compound  space group  method  magnetic moment per atom [Bohr magnetons per atom]
NiNbTe<sub>2</sub>  Pmna, orthorhombic  GGA-PBE  0.00
Sr<sub>2</sub>HgS<sub>3</sub>  Cmcm, orthorhombic  r²SCAN  0.00
half-Heusler LiBeN  -  r²SCAN  0.00
NaAuF6  Fm-3m  r²SCAN  0.00
WPN<sub>3</sub>  C2/c, monoclinic  r²SCAN  0.00
Y<sub>3</sub>CoAl<sub>3</sub>Si<sub>2</sub>  P-62m, hexagonal  GGA-PBE  0.00
SrCoCl<sub>4</sub>  I4<sub>1</sub>/a, tetragonal  r2SCAN+U+rVV10  0.00
KAg2BaTe4  I4mm  r²SCAN  0.00
EuIr3P  P4/nmm  r²SCAN  0.00
CuFe<sub>2</sub>Se<sub>4</sub>  Pban, orthorhombic  r2SCAN+rVV10  0.00
Li<sub>2</sub>HgS<sub>2</sub>  I4/mmm, tetragonal  r²SCAN  0.00
germanium monoarsenide  R3m, rhombohedral  optB86b-vdW  0.00